We ran r2SCAN+rVV10 on monoclinic Li2MgHfS4 (space group C2/m, monoclinic) and found that its energy of formation is -1.73 eV per atom.
When tetragonal Mg2CdZnO4 (space group I-42m, tetragonal) is calculated with DFT (r2SCAN), the energy of formation is -2.11 eV per atom.
When Rb2Ti2O5 (space group C2/m) is calculated with hybrid DFT (HSE06), the energy of formation is -2.77 eV per atom.
We ran DFT (PBEsol) on orthorhombic Sr7In3N2 (space group Cmmm, orthorhombic) and found that its energy of formation is -0.55 eV per atom.
We ran rev-vdW-DF2 on trigonal CaGa2H2 (space group P-3m1, trigonal) and found that its energy of formation is -0.39 eV per atom.
When Sc2Mg2Zn (space group I4/mmm) is calculated with r2SCAN+rVV10, the energy of formation is -0.17 eV per atom.
We ran DFT (r2SCAN) on orthorhombic ordered Mg0.8Cd0.2Se (space group Cmc2_1, orthorhombic) and found that its energy of formation is -1.33 eV per atom.
When rocksalt yttrium monophosphide is calculated with DFT (r2SCAN), the energy of formation is -1.87 eV per atom. Measurements on it find a formation enthalpy of -73.7 kcal/mol (NaCl type).
When orthorhombic potassium zinc phosphate (space group Pna2_1, orthorhombic) is calculated with DFT (r2SCAN), the energy of formation is -2.31 eV per atom.
We ran r2SCAN+rVV10 on rhombohedral Sb4SeS2 (space group R-3m, rhombohedral) and found that its energy of formation is -0.15 eV per atom.
When rhombohedral Sn3WO6 (space group R-3, rhombohedral) is calculated with hybrid DFT (HSE06), the energy of formation is -1.47 eV per atom.
We ran optB86b-vdW on rhombohedral Pt3Se4 (space group R-3m, rhombohedral) and found that its energy of formation is -0.33 eV per atom.
When PtS (space group P42/mmc) is calculated with DFT (r2SCAN), the energy of formation is -0.55 eV per atom. In experiments on it, the formation enthalpy is -83.1 kJ/mol (cooperite (B17), 298 K).
When hexagonal Mg2Cu3Si (space group P6_3/mmc, hexagonal) is calculated with DFT (r2SCAN), the energy of formation is -0.25 eV per atom.
We ran DFT (r2SCAN) on orthorhombic SrAg2 (space group Imma, orthorhombic) and found that its energy of formation is -0.29 eV per atom.
When trigonal BaMg5As4 (space group P-3m1, trigonal) is calculated with DFT (r2SCAN), the energy of formation is -0.95 eV per atom.
When monoclinic LaBi3Te6 (space group P2_1/m, monoclinic) is calculated with r2SCAN+rVV10, the energy of formation is -0.65 eV per atom.
We ran DFT (r2SCAN) on tetragonal YMn2Si2 (space group I4/mmm, tetragonal) and found that its energy of formation is -0.63 eV per atom.
When monoclinic Pd3Zn10 (space group Cm, monoclinic) is calculated with DFT (r2SCAN), the energy of formation is -0.35 eV per atom.
When hexagonal Sc3Ni2In3 (space group P-62m, hexagonal) is calculated with DFT (r2SCAN), the energy of formation is -0.54 eV per atom.
We ran r2SCAN+rVV10 on rhombohedral ordered Bi2Te1.5Se1.5 (space group R3m, rhombohedral) and found that its energy of formation is -0.37 eV per atom.
We ran r2SCAN+rVV10 on ZnTe (space group F-43m) and found that its energy of formation is -0.53 eV per atom. Experiment gives it a formation enthalpy of -28.5 kcal/mol (298 K).
We ran DFT (r2SCAN) on antiperovskite Sc3InN (space group Pm-3m, cubic) and found that its energy of formation is -1.27 eV per atom.
When tetragonal AcPd2Ge2 (space group I4/mmm, tetragonal) is calculated with DFT (PBEsol), the energy of formation is -0.85 eV per atom.